formula, space group, case, method, remark, net magnetization [Bohr magnetons per atom]
Eu3SnZnTe5, R3m, -1.5% biaxial strain in the (0001) plane, r²SCAN, -, 2.10
iron manganese boride (Fe2MnB2), "P4/mbm, tetragonal", -, HISS, -, 1.55
silver manganese vanadium sulfide (Ag3Mn3VS8), "R-3m, rhombohedral", -, BEEF-vdW, -, 0.82
intermetallic VAu2, "Cmcm, orthorhombic", -, BEEF-vdW, -, 0.00
cerium rhodium copper germanide (Ce2RhCuGe4), "Amm2, orthorhombic", -, vdW-DF2, -, 0.15
manganese iron germanide (MnFeGe), "Pmmn, orthorhombic", under 6 GPa, HSE06, -, 2.19
vanadium molybdenum sulfide (VMo2S4), "C2/m, monoclinic", -, r²SCAN, -, 0.39
Mn4AlC2As, "P-6m2, hexagonal", ferromagnetic order, GAM, doubtful: it relaxed to a cell whose proportions differ from the given one's by over 8%, 1.23